rev-vdW-DF2//r2SCAN+rVV10 run on OH-covered Cu2O(100) (5.6 bridging OH per nm²), a model for native Cu oxide, reaction O-H* + AlMe2(OiPr) → O-AlMe(OiPr)* + CH4 (AlMe2(OiPr) = isopropoxodimethylaluminium), 1.43 nm² cell (remark: not checked against measurements) finished: reaction energy before product desorption, relative to the separated reactants = -2.21 eV, reaction energy from the separated reactants to the separated products = -2.01 eV, E(separated products) − E(separated reactants), with the surface annealed = -2.29 eV, desorption energy of the gaseous by-product = 0.20 eV
LAK ΔSCF on r2SCAN geometries run on InGaZnO4 quenched into the amorphous state at 3 K ps⁻¹, O atom (neighbours Ga at 1.86 Å (which has 3 O), Zn at 1.93 Å (4 O), In at 2.15 Å (5 O); 2.1 Å from the defect) at an O vacancy (charge 0; the missing O was bonded to 3 Ga; nearest metals Ga at 1.7 Å, Ga at 1.9 Å, Ga at 2.4 Å, Ga at 2.8 Å and Zn at 3.3 Å) (remark: not checked against measurements; a learned potential made the glass) finished: O 1s core-level binding energy shift relative to the O average in the defect-free film = -0.41 eV